DFT results

* TiVMoO6 [P42nm]: r²SCAN+U net magnetic moment μ 0.00 Bohr magnetons per atom
* RbNp2Cl7 [Cmmm]: r²SCAN+rVV10 net magnetic moment μ 0.80 Bohr magnetons per atom
* C4H12Co2N2O8P2 [P-1]: r²SCAN+U+rVV10 net magnetic moment μ 0.00 Bohr magnetons per atom
* CsCaMnBr5 [C2/c]: r²SCAN+U+rVV10 net magnetic moment μ 0.00 Bohr magnetons per atom
* BiInNbO6 [P42nm]: r2SCAN net magnetic moment μ 0.00 Bohr magnetons per atom
* TiRhZn [P4mm]: r2SCAN net magnetic moment μ 0.00 Bohr magnetons per atom
* LaCo2Al [P63/mmc]: r2SCAN net magnetic moment μ 0.75 Bohr magnetons per atom
* Cs3EuF7 [Cm]: r2SCAN net magnetic moment μ 0.45 Bohr magnetons per atom
* Cu2NiBr8 [P-1]: r²SCAN+U+rVV10 net magnetic moment μ 0.00 Bohr magnetons per atom
* MnPtCu2 [P4/mmm]: r2SCAN net magnetic moment μ 1.17 Bohr magnetons per atom
* Na4Y3PaSe8 [R-3m]: r²SCAN+rVV10 net magnetic moment μ 0.00 Bohr magnetons per atom
* Ti8Se3 [C2/m]: r2SCAN net magnetic moment μ 0.00 Bohr magnetons per atom
* C14H18CoN12O8 [P-1]: r²SCAN+rVV10 net magnetic moment μ 0.06 Bohr magnetons per atom
* Ti3Zn3C [Fd-3m]: r2SCAN net magnetic moment μ 0.14 Bohr magnetons per atom
* KHgRuCl6 [P312]: r²SCAN+rVV10 net magnetic moment μ 0.00 Bohr magnetons per atom
* Sc11Cu4In9 [Cmmm]: r2SCAN net magnetic moment μ 0.00 Bohr magnetons per atom